Computed values

the Rh(CH2CHCH2)3 + H → Rh(CH2CHCH2)2 + CH3CHCH2 reaction with all species adsorbed on Rh(111) was studied in RPBE//rev-vdW-DF2 (remark: this method puts whole depositions too far uphill), where its reaction energy for separately adsorbed reactants and products equals -1.45 eV.

The reaction Ru(acac)2(CO)2 → Ru(acac)(CO)2* + acac* (Ru(acac)2(CO)2 = bis(acetylacetonato)dicarbonylruthenium) on amorphous Ta2O5 with 4.7 OH/nm² (slab cell with a surface area of 1.27 nm²) was studied in ωB97M-V//r²SCAN+rVV10 (remark: r2SCAN+rVV10 missed its lab check on barriers; crowded by its periodic images; from a constrained structure, not a true saddle; one patch of a glass that a learned potential made; the slab has a lower form), where its activation barrier from the adsorbed state equals 2.22 eV.

Within RPBE//rev-vdW-DF2, the reaction Mo((CH3)3CN)2(CH3)Cl* → Mo((CH3)3CN)2Cl* + CH3* on Mo(110) (remark: a ligand is bound by another atom than usual; further bonds break past the saddle) is found to have an ETS − EIS, with the adsorbed reactant as initial state of 0.18 eV.

Within a collision-limit estimate on r²SCAN-D4//PBE0-D3(BJ), the gas-phase reaction Hf(NiPr2)(OMe)3 → Hf(OMe)3 + NiPr2 (remark: not checked against measurements) is found to have a log10 of the upper-bound first-order rate constant (s⁻¹) in the high-pressure limit at 200 °C of -16.5, a log10 of the upper-bound first-order rate constant (s⁻¹) in the high-pressure limit at 300 °C of -9.8 and a log10 of the upper-bound first-order rate constant (s⁻¹) in the high-pressure limit at 400 °C of -5.0.

Within B2GP-PLYP-D3(BJ)//ωB97X-D3(BJ), the dipolar dissociation (DD) channel e⁻ + BH2I → H⁻ + [BHI]⁺ + e⁻ (gas phase) (remark: not checked against measurements) is found to have a 0 K thermochemical limit for the reaction of 11.06 eV.

Within DFT (r2SCAN), the Σ55 (756)[11-2] symmetric tilt grain boundary in bcc Ta (remark: this method missed its lab check) is found to have a grain boundary energy of 1.468 J/m2 and a Vxs/A of 0.12 Å.

zirconium-doped wurtzite AlN (6.25% of the cation sites) with 2.08% compensating cation vacancies ((0001) thin film under -3% biaxial strain, one quasirandom Al44Zr3N48 supercell) was studied in r²SCAN+rVV10, where its average Born effective charge of Al perpendicular to the c axis equals 2.56 e, its average cc component of the Born effective charge tensor of Al equals 2.70 e, its average Born effective charge of Zr perpendicular to the c axis equals 3.77 e, its average cc component of the Born effective charge tensor of Zr equals 4.16 e, its average Born effective charge of N perpendicular to the c axis equals -2.58 e and its average cc component of the Born effective charge tensor of N equals -2.73 e.

subsurface interstitial N under the Al-terminated θ-CuAl2(001) surface (1.4 N atoms/nm², most stable site up to 2.15 Å deep) was studied in rev-vdW-DF2, where its maximum displacement of the host atoms equals 0.23 Å and its host-lattice strain energy equals 0.34 eV.

Within DFT (r2SCAN), the 12 Zn atoms in amorphous oxide with a metal composition of In:Ga:Zn = 4:1:1 (defect-free, melt-quenched sample 3) (remark: such values missed their lab check; a learned potential made the glass) is found to have an average magnitude of the ⁶⁷Zn quadrupole coupling constant C_Q over all Zn atoms of 21.7 MHz, a mean absolute ⁶⁷Zn quadrupolar coupling constant C_Q over the 9 sites coordinated by 4 O atoms of 20.7 MHz and a mean absolute ⁶⁷Zn quadrupolar coupling constant C_Q over the 3 sites coordinated by 5 O atoms of 24.8 MHz.

Pb on S's site in free-standing monolayer 2H-WS2 was studied in rev-vdW-DF2 (remark: such values missed their lab check), where its (+1/+2) charge transition level above the VBM equals -0.71 eV, its (+1/+2) charge transition level below the CBM equals 2.57 eV, its defect level ε(+2/+1) with respect to the vacuum level equals -6.64 eV, its (0/+1) charge transition level above the VBM equals 0.29 eV, its (0/+1) charge transition level below the CBM equals 1.58 eV and its defect level ε(+1/0) with respect to the vacuum level equals -5.64 eV.

an isolated titanium adatom on Ru(0001) at full hydrogen coverage of the fcc hollows was studied in transition-state theory on RPBE with r²SCAN+rVV10's prefactor (remark: the same calculation in r2SCAN+rVV10 missed its lab check on barriers; it has partly or wholly broken a bond of the surface), where its jump rate per path along the easiest diffusion direction at 25 °C equals 690000 s⁻¹, its jump rate per path along the easiest diffusion direction at 100 °C equals 1.6e+07 s⁻¹, its jump rate per path along the easiest diffusion direction at 250 °C equals 5.7e+08 s⁻¹ and its jump rate per path along the easiest diffusion direction at 400 °C equals 4.1e+09 s⁻¹.

Within ωB97M-V/SMD//B3LYP-D4, the intermediate that forms when the F⁻ ion cleaves the Si–O bond of an aqueous Si(OSiH3)3-OSiH3 cluster representing SiO2 (3 further explicit waters, etchant at 1 mol/L, associative path; at this point: adduct) is found to have a Wiberg bond index of the Si–O bond to the leaving group of 0.52, an IAO charge on the central Si atom of 1.88 e, a leaving O atom charge (IAO) of -1.00 e and a Si-F WBO (newly formed bond) of 0.46.

Mn substituting for Ni at the Σ3 (111)[1-10] symmetric tilt grain boundary in CsCl-type NiAl (1.76 solute atoms per nm²) was studied in PBEsol + Landauer transport (remark: the same calculation in r2SCAN missed its lab check on pure metals' clean boundaries; what a magnetic solute adds depends strongly on the functional; may not be converged), where its additional specific resistance due to the solute equals 0.3 fΩ m², its ASR (area-specific resistance) equals 0.979 fΩ m², its mean electron reflectance equals 51.5 % and its Landauer G/A equals 0.5261 ×10¹⁵ S/m².

chain-C6 adsorbed on Si-terminated NbSi2(10-12) (chain-C6: a chain of bare carbon atoms) was studied in r²SCAN+rVV10//rev-vdW-DF2 (remark: the same calculation in rev-vdW-DF2 missed its lab check), where its E_f (vs. CH4(g), H2(g)) equals 10.09 eV.

Within hybrid DFT (HSE06), W in an interstitial position in zinc monoselenide (ZnSe) (using elemental reference phases for the atomic chemical potentials) (remark: a lower state may be missing; a hybrid suits this metal reservoir poorly; not checked against measurements) is found to have a defect formation enthalpy with the Fermi energy at midgap of 5.19 eV, a defect charge state q (EF at midgap) of 2 e, an energy of formation for net charge +3 with the electron chemical potential at the VBM of 1.96 eV, an energy of formation for net charge +2 with the electron chemical potential at the VBM of 2.77 eV, an energy of formation for net charge +1 with the electron chemical potential at the VBM of 4.32 eV and an energy of formation for net charge 0 with the electron chemical potential at the VBM of 6.60 eV.

Within r²SCAN+rVV10, the etch step (*Ge)2SiF2 + HF(g) → (*Ge)SiF3 + *GeH (HF breaking the Si-Ge back bond; once the site has reacted with 1 F2) on Si0.5Ge0.5(100)-(2×1), with one F on each dimer atom (at a site where one Si atom starts bonded to F at 1.58, F at 1.59, Ge at 2.37, Ge at 2.37 Å, 1.22 nm² cell) (remark: this method missed its lab check on barriers; one random arrangement of the alloy) is found to have an activation energy from the adsorbed state of 1.38 eV, an ETS − E_separated reactants of 0.84 eV and a reverse barrier of 1.97 eV.